Compound; Space group; Theory; Remark; Total magnetic moment per atom [μB/atom]
LiSc3Te4; I4/mmm, no. 139; DFT (r2SCAN); -; 0.00
La6Sn3N2; I4/mmm, no. 139; DFT (r2SCAN); -; 0.00
WFeP; Pnma; DFT (r2SCAN); the magnetic order is undecided; 0.00
Ti3GaAl2; P-3m1, no. 164; DFT (r2SCAN); -; 0.12
Ca2Ga2GeO7; P21; r2SCAN+rVV10; -; 0.00
Sc4Rh7Ge6; Im-3m, no. 229; DFT (r2SCAN); -; 0.00
zinc indium selenide; I-4, no. 82; hybrid DFT (HSE06); -; 0.00
Y4N2Te2S; C2/m, no. 12; r2SCAN+rVV10; -; 0.00
CuSbS; Pnma, no. 62; r2SCAN+rVV10; -; 0.00
Cs3AlTe3; P21/c; DFT (r2SCAN); -; 0.00
Ta2PdS5; Cmcm, no. 63; r2SCAN+rVV10; -; 0.00
Y16ZrRu15O48; P-1, no. 2; DFT (r2SCAN); the magnetic order is undecided; 0.17